First-principles data

crystal & space group & functional & result \\
\hline
Ga3AlAs3Bi & Amm2 & r²SCAN & crystallographic density Dx 5.580 g cm⁻³; mean distance to the closest neighbouring atom 2.491 Å; cell length a 4.125 Å; lattice parameter b 8.267 Å; unit-cell parameter c 11.69 Å; avg. NN distance at the Bi site (4 neighbors) 2.643 Å \\
MnFeCo3Pt3 & P4mm & GGA-PBEsol & crystallographic density Dx 14.38 g cm⁻³; mean distance to the closest neighbouring atom 2.516 Å; cell length a 3.746 Å; unit-cell parameter c 7.183 Å; avg. NN distance at the Pt site (12 neighbors) 2.671 Å \\
CaMg2AsBi & No. 156 & GGA-PBEsol & crystallographic density Dx 4.740 g cm⁻³; mean distance to the closest neighbouring atom 2.816 Å; cell length a 4.535 Å; unit-cell parameter c 7.329 Å; avg. NN distance at the As site (7 neighbors) 2.892 Å \\
SnReS2Se2 & No. 156 & PBE+D3(BJ) & crystallographic density Dx 6.977 g cm⁻³; mean distance to the closest neighbouring atom 2.545 Å; cell length a 3.488 Å; unit-cell parameter c 11.90 Å; avg. NN distance at the Sn site (6 neighbors) 2.642 Å \\